Calculated properties

r²SCAN+rVV10 run on SnO2 in non-crystalline form, reaction Sn-O + H2O → Sn-OH + H-O of one molecule with one Sn-O bond, attack on the Sn of an SnO5 unit at one 2.05 Å bond chosen for a low saddle point, leaving O shared by 3 Sn at 106° and 126° to that bond (remark: this method missed its lab check on reaction energies; a learned potential made the glass; other bonds change too; the search is unsure in glasses with a metal; the attacked bond doesn't fully break) finished: G(products) − G(reactants) at 25 °C with each gas at 1 bar = -0.35 eV, G(products) − G(reactants) at 400 °C with each gas at 1 bar = 0.29 eV, G(products) − G(reactants) at 900 °C with each gas at 1 bar = 1.12 eV